Q: What does r2SCAN meta-GGA give for MgNi6 in R-3?
A: The largest atomic moment is 0.67 μB, the magnetisation is 0.52 T, the size of the spin polarisation at Fermi level is 65 % and the lead of parallel spins over the best other order is 44 meV per magnetic atom.

Q: What does r2SCAN meta-GGA give for NTi2Zn MAX phase?
A: The net magnetic moment is 0.00 μB per atom.

Task: estimate the r2SCAN meta-GGA result for the thallium magnesium oxide Tl2MgO4 in P4122.
Answer: net magnetic moment 0.00 μB per atom

Task: estimate the r2SCAN+rVV10, under hydrostatic pressure result for the cesium cadmium iodide Cs2CdI4 in I-42m.
Answer: bulk modulus under hydrostatic pressure 9 GPa

Q: What does r2SCAN+rVV10 give for KAuBr2 in Pnma?
A: The theoretical band gap is 3.38 eV.

Q: What does r2SCAN+rVV10 give for Ce3Cl6O4Ta in P63/m (remark: the magnetic order is undecided)?
A: The largest atomic moment is 0.94 μB and the magnetisation is 0.00 T.

Task: estimate the r2SCAN meta-GGA result for GdYSc4Al4 in P-4n2.
Answer: formation energy -0.38 eV per atom

Task: estimate the r2SCAN meta-GGA result for the rubidium lithium zirconium fluoride RbLiZrF6 in Cmcm.
Answer: formation energy -3.62 eV per atom

Task: estimate the r2SCAN meta-GGA result for Lu3Y2AgAu4 intermetallic in R-3m.
Answer: formation energy -0.80 eV per atom

Task: estimate the r2SCAN meta-GGA result for CsIO4 in Pnma.
Answer: formation energy -0.75 eV per atom

Task: estimate the r2SCAN meta-GGA result for the lithium cobalt chromium oxide LiCoCrO4 in P4122.
Answer: volume 9.3 Å³ per atom

Q: What does r2SCAN meta-GGA give for Cu2Fe5S8 in P-4m2?
A: The density is 3.60 g/cm³ and the cohesive energy is 4.12 eV/atom.

Q: What does r2SCAN meta-GGA give for Al3PSe3 in Pmm2?
A: The volume is 23.7 Å³ per atom.

Task: estimate the LAK result for Rb3P in P63/mmc.
Answer: formation energy -0.28 eV per atom

Task: estimate the r2SCAN meta-GGA result for CuGe3Mn4O in P6322.
Answer: largest atomic moment 3.67 μB, magnetisation 0.80 T, size of the spin polarisation at Fermi level 4 % and lead of parallel spins over the best other order -40.4 meV per magnetic atom

Q: What does HSE06 hybrid DFT give for the cobalt indium chromium sulfide Co2In2Cr7S16 in R3m?
A: The volume is 19.1 Å³ per atom.